[MACE-MPA-0 (machine-learned potential)] Cu₂P (Fm3̄m): bulk modulus = 111 GPa